Computed values

| crystal | symmetry | system | theory | remark | result |
|---|---|---|---|---|---|
| rhombohedral Ca3Sr2Ba2 | R-3m | Hf substitutional on Ca (next to 3 Ba, 1 Ca and 4 Sr), 1 in every 12 substituted | PET-OMat-S (machine-learned potential) | - | substitution energy E_sub 2.4 eV |
| HgZn3S4 | P3m1 | (11-20) surface, 9.6 Å film | HSE06 hybrid DFT | - | ionisation energy 6.5 eV |
| tetragonal AlHf2 | I4/mcm | (100) face, 13.5 Å thick film | r²SCAN+rVV10+SOC | - | DOS near E_F (about ±0.2 eV) 0.831 states/eV per atom |
| cubic perovskite ZrBaO3 | - | Br substitutional on O, 1 in every 24 substituted | HSE06 hybrid DFT | doubtful | net spin magnetization integrated over the cell 1 μ_B |
| Ti5S4 | I4/m | - | PET-OMAD-S (machine-learned potential) | - | polycrystalline shear modulus in the Voigt-Reuss-Hill approximation 60.29 GPa; E_Hill 150.6 GPa; C11 165.4 GPa; C12 85.20 GPa; C13 50.77 GPa; C33 196.2 GPa |
| cubic GaIn8Pt3 | Pm-3m | neutral Pt vacancy, 24-atom cell, μ_i = μ_i(pure element) | r2SCAN meta-GGA | - | E_f 2.2 eV |
| orthorhombic CrZnScO4 | Imma | - | DFT-LDA | - | calculated largest gap near E_F 1.363 eV; calculated electronic gap between occupied and empty levels 1.363 eV |
| hexagonal Al2Pd4YCa | P-6m2 | - | r2SCAN meta-GGA | - | E_f -0.9 eV per atom |
| SrYAgSe3 | C2/m | neutral Se-on-Ag antisite, 36-atom cell | DFT (PBEsol) | doubtful | net spin magnetization integrated over the cell 0.333 μ_B; max. atomic spin moment m_s 0.069 μ_B |
| trigonal AlV8Nb3 | P3m1 | Ta substitutional on vanadium (site 2 of 4), 1 in every 24 substituted | PET-OMat-S (machine-learned potential) | - | substitution energy E_sub 0.5 eV |
| orthorhombic Pd8Zr | Immm | - | r2SCAN meta-GGA | - | density 11.28 g/cm3; ⟨d_NN⟩ 2.787 Å; mean Zr–neighbor distance (12 nearest neighbors) 2.791 Å |
| trigonal Al2InPSb2 | P3m1 | (11-20) face, 8.5 Å thick film | DFT-LDA | - | E_vac − E_CBM 4.2 eV |
| cubic Laves phase Co2Ti | - | - | optB86b-vdW | - | DOS near E_F (about ±0.4 eV) 1.419 states/eV per atom |
| tetragonal Pt3ScLa2Si4 | P-4m2 | neutral Pt on the Si site (site 2 of 3), 30-atom cell, μ_i = μ_i(pure element) | optB88-vdW | doubtful: it includes the strain energy of another functional's geometry | E_f 1.1 eV |
| rhombohedral ZnY8As3Te4 | R-3m | Si substitutional on As, 1 in every 6 substituted | BEEF-vdW | - | substitution energy E_sub 1.5 eV |
| monoclinic Ti2La2SiO9 | C2/m | Hf substitutional on La (19-fold site), 1 in every 4 substituted | HSE06 hybrid DFT | - | calculated largest gap near E_F 3.509 eV; calculated electronic gap between occupied and empty levels 0.000 eV |
| triclinic Y6As2PTe3 | P-1 | - | DFT (PBEsol) | - | DOS near E_F (about ±0.4 eV) 0.341 states/eV per atom |
| monoclinic RuTiO3 | P21/m | Cd substitutional on Ti, 1 in every 8 substituted | LDA+U | doubtful: a missing or small moment may come from starting with too little spin, or none | net spin magnetization integrated over the cell 0.000 μ_B; max. atomic spin moment m_s 0.000 μ_B |
| tetragonal InIr2U2 | P4/mbm | - | r2SCAN meta-GGA | - | DOS near E_F (about ±0.4 eV) 1.287 states/eV per atom; DOS spin polarization near E_F 45.89 %; max. atomic spin moment m_s 1.814 μ_B |
| InGaAl2Sb4 | I-4 | Cd substituting for In, 1 in 5 | PET-OMAD-S (machine-learned potential) | - | substitution energy E_sub 0.4 eV |
| ilmenite TiNiO3 | - | Mo substitutional on Ti, 25% Mo substitution | DFT-LDA | not the ground state; doubtful | calculated electronic gap between occupied and empty levels 0.000 eV |
| tetragonal CuAg9 | P4/mmm | (101) face, 11.3 Å thick film | DFT (PBEsol) | - | DOS near E_F (about ±0.2 eV) 0.283 states/eV per atom |
| trigonal AlInN2 | P3m1 | neutral N vacancy (next to 3 Al and 1 In), periodic cell with 36 atoms | DFT (PBEsol) | doubtful | net spin magnetization integrated over the cell 0.389 μ_B; max. atomic spin moment m_s 0.011 μ_B |
| Zr5TiN6 | P-3m1 | neutral O interstitial, 36-atom cell | r2SCAN meta-GGA | - | largest host-atom relaxation distance 0.314 Å |
| orthorhombic K2SiAs2 | Ibam | - | r2SCAN meta-GGA | - | calculated largest gap near E_F 1.334 eV; calculated electronic gap between occupied and empty levels 1.334 eV |
| V | Im-3m | Sb substituting for V, 1 in 32 | optB88-vdW | - | DOS near E_F (about ±0.4 eV) 1.508 states/eV per atom |
| monoclinic Al25Te2P27 | Cm | short dopant–dopant distance | SevenNet-l3i5 (machine-learned potential) | - | pair interaction energy (negative = attractive) 0.093 eV |
| cubic Hg3Te2Cl2 | I213 | As substitutional on Te, 1 in every 8 substituted | HSE06 hybrid DFT | - | calculated electronic gap between occupied and empty levels 1.054 eV; net spin magnetization integrated over the cell 1 μ_B; max. atomic spin moment m_s 0.263 μ_B |
| NbAu4 | I4/m | (110) surface, 13.5 Å film | HSE06 hybrid DFT | - | work function Φ 5.1 eV |
| orthorhombic AuFrSe | Cmcm | neutral Au interstitial, 24-atom cell, μ_i = μ_i(pure element) | HSE06 hybrid DFT | doubtful: it includes the strain energy of another functional's geometry | E_f 1.9 eV |
| orthorhombic CrB | Cmcm | - | HISS | - | DOS near E_F (about ±0.2 eV) 0.410 states/eV per atom; average electron speed at the Fermi level 5.104 10⁵ m/s |
| orthorhombic RhNi5MnTa | Pmmm | - | DFT-LDA | - | net magnetic moment μ 0.5 μB per atom |